[r²SCAN] hafnium molybdenum nitride (HfMoN) (P4/nmm, tetragonal), (110) face, film 9.0 angstroms in thickness: surface energy σ = 2.15 J m⁻²
[r2SCAN+SOC] Zr-Mo compound Zr5Mo (P4/mmm, tetragonal), (101) face, film 6.4 angstroms in thickness (remark: doubtful: it includes the strain energy of another functional's geometry): surface energy σ = 1.84 J m⁻²
[PET-OMat-S (machine-learned potential)] lanthanum manganese germanide (LaMn3Ge2) (P6_3/mmc, hexagonal), (10-10) face, film 10.5 angstroms in thickness: surface energy σ = 1.57 J m⁻²
[HSE] lanthanum nickel aluminum germanide (LaNiAl4Ge2) (R-3m, rhombohedral), (10-10) face, film 4.7 angstroms in thickness (remark: doubtful: it includes the strain energy of another functional's geometry): surface energy σ = 1.31 J m⁻²
[r2SCAN+SOC] palladium silver boride (Pd6Ag2B) (Fm-3m, cubic), (111) face, film 4.6 angstroms in thickness (remark: doubtful: it includes the strain energy of another functional's geometry): surface energy σ = 1.34 J m⁻²
[r2SCAN+SOC] barium antimonide (Ba5Sb4) (Cmce, orthorhombic), (001) face, film 18.0 angstroms in thickness (remark: doubtful: it includes the strain energy of another functional's geometry): surface energy σ = 0.42 J m⁻²
[PET-MAD-S 1.6 (machine-learned potential)] SrTaIr (P4/nmm), (100) surface, 9.0 Å film: surface energy σ = 1.52 J m⁻²
[vdW-DF-cx] Rh-Pt compound RhPt3 (R-3m, rhombohedral), (11-20) face, film 8.2 angstroms in thickness (remark: doubtful: it includes the strain energy of another functional's geometry): surface energy σ = 2.78 J m⁻²
[MACE-MPA-0 (machine-learned potential)] V-Pd compound V4Pd5 (I4/mmm, tetragonal), (001) face, film 5.5 angstroms in thickness: surface energy σ = 1.75 J m⁻²
[r2SCAN+D3(BJ)] Al2B3As3Sb2 (Imm2, orthorhombic), (010) face, film 5.6 angstroms in thickness (remark: doubtful: the cells may differ in a second way, such as a distortion that only some of them made, so their differences needn't come from the stated change): surface energy σ = 1.04 J m⁻²
[GGA-PBEsol] SrCa2N2 (P-3m1), (11-20) surface, 7.9 Å film: surface energy σ = 0.99 J m⁻²
[LDA] NiAs-type MgSe, (10-10) face, film 10.0 angstroms in thickness (remark: doubtful: it includes the strain energy of another functional's geometry): surface energy σ = 0.76 J m⁻²
[rigid-ion Morse (force field)] Li2O (P42/mnm), (001) surface, 18.4 Å film: surface energy σ = 1.04 J m⁻²
[HSE] strontium chromium nickel phosphide (SrCrNiP2) (I-4m2, tetragonal), (100) face, film 3.8 angstroms in thickness (remark: doubtful: it includes the strain energy of another functional's geometry): surface energy σ = 0.64 J m⁻²
[GGA-PBEsol] Ba-Sr-Pt compound Ba3Sr2Pt (Immm, orthorhombic), (100) face, film 8.8 angstroms in thickness: surface energy σ = 0.47 J m⁻²
[rev-vdW-DF2] sodium aluminum selenide (NaAlSe2) (I-42d, tetragonal), (110) face, film 9.4 angstroms in thickness (remark: doubtful: it includes the strain energy of another functional's geometry): surface energy σ = 0.51 J m⁻²
[GGA-PBEsol] Ta-W compound TaW6 (I4/mmm, tetragonal), (100) face, film 7.9 angstroms in thickness: surface energy σ = 4.31 J m⁻²
[r2SCAN+D3(BJ)] Au2Cu (P-62m), (10-10) surface, 19.5 Å film: surface energy σ = 1.55 J m⁻²
[rev-vdW-DF2] CaLa2Zn (P4mm), (110) surface, 12.9 Å film (remark: doubtful: it includes the strain energy of another functional's geometry): surface energy σ = 0.81 J m⁻²
[HSE] tantalum tungsten molybdenum nitride (Ta2WMo3N4) (P4mm, tetragonal), (110) face, film 4.2 angstroms in thickness (remark: doubtful: it includes the strain energy of another functional's geometry): surface energy σ = 2.22 J m⁻²
[HSE] lanthanum bismuth antimonide (LaBi2Sb2) (Cmcm, orthorhombic), (001) face, film 4.7 angstroms in thickness (remark: doubtful: it includes the strain energy of another functional's geometry): surface energy σ = 0.47 J m⁻²
[r2SCAN+rVV10] hafnium chromium nitride (Hf3Cr2N5) (I4/mmm, tetragonal), (001) face, film 10.9 angstroms in thickness: surface energy σ = 1.43 J m⁻²
[PET-MAD-S 1.6 (machine-learned potential)] Ta-Nb-W compound TaNb5W2 (I4/mmm, tetragonal), (100) face, film 6.9 angstroms in thickness: surface energy σ = 2.57 J m⁻²
[r²SCAN] Rh (R-3m, rhombohedral), (0001) face, film 4.4 angstroms in thickness: surface energy σ = 2.17 J m⁻²
[HSE12+SOC] W3MoCr2 (P4/mmm), (110) surface, 8.6 Å film (remark: doubtful: it includes the strain energy of another functional's geometry): surface energy σ = 3.83 J m⁻²
[r2SCAN+rVV10] MoCrY2CSi2 (Cm, monoclinic), (010) face, film 5.6 angstroms in thickness (remark: doubtful: it includes the strain energy of another functional's geometry): surface energy σ = 2.27 J m⁻²
[GGA-PBEsol] Mo2CrRuN4 (P3m1), (11-20) surface, 7.0 Å film: surface energy σ = 2.29 J m⁻²
[vdW-DF-C09] PbZrF6 (Cmme), (110) surface, 12.5 Å film (remark: doubtful: it includes the strain energy of another functional's geometry): surface energy σ = 0.55 J m⁻²
[MACE-MPA-0 (machine-learned potential)] KGeO6I (P312, trigonal), (11-20) face, film 5.0 angstroms in thickness: surface energy σ = 0.62 J m⁻²
[PET-OMat-S (machine-learned potential)] Sr-Ni compound Sr2Ni3 (Immm, orthorhombic), (100) face, film 4.2 angstroms in thickness: surface energy σ = 0.76 J m⁻²
[PET-OMat-S (machine-learned potential)] Zr2Fe2CSi2 (C2/m, monoclinic), (100) face, film 7.9 angstroms in thickness: surface energy σ = 2.69 J m⁻²
[rev-vdW-DF2] lithium beryllium arsenide (LiBeAs) (P6_3mc, hexagonal), (11-20) face, film 3.8 angstroms in thickness (remark: doubtful: it includes the strain energy of another functional's geometry): surface energy σ = 0.88 J m⁻²